DFT results

Ra3SrCa2Se3Te3 (Cm) was studied in N12 (remark: doubtful: it includes the strain energy of another functional's geometry), where its energy of mixing from RaSrSeTe and RaCaSeTe in the R3m structure equals 3.644 meV/atom.